Simulation summary

monoclinic Pd(SO4)2 (space group #12), holes by HSE06 with spin–orbit coupling (remark: The holes are so heavy that they may hop rather than move in bands, which the calculation assumes) => maximum S²σ/τ at 300 K 12 ×10¹⁰ W/(m K² s), maximum S²σ/τ at 600 K 20 ×10¹⁰ W/(m K² s), maximum S²σ/τ at 900 K 24 ×10¹⁰ W/(m K² s)
CaAl4Si2O10(OH)2 (space group Cc), electrons by r2SCAN with spin–orbit coupling => maximum S²σ/τ at 300 K 2.8 ×10¹⁰ W/(m K² s), maximum S²σ/τ at 600 K 7.4 ×10¹⁰ W/(m K² s), maximum S²σ/τ at 900 K 13 ×10¹⁰ W/(m K² s)